HSE06 predicts that Cd2Zn4S5Se (R3m) (remark: without LO-TO splitting) has a top optical phonon of 340 cm⁻¹.

PBEsol on HSE06 bands+SOC predicts that Li₃N (Pm3̄m, No. 221) has an electron mobility at 300 K (mean over directions) of 509.6 cm²/(V s), an electron mobility at 300 K (along the stress) of 509.6 cm²/(V s), an electron mobility at 300 K (across the stress, on average) of 509.6 cm²/(V s), a hole mobility at 300 K (mean over directions) of 28.78 cm²/(V s), a hole mobility at 300 K (along the stress) of 28.78 cm²/(V s) and a hole mobility at 300 K (across the stress, on average) of 28.78 cm²/(V s).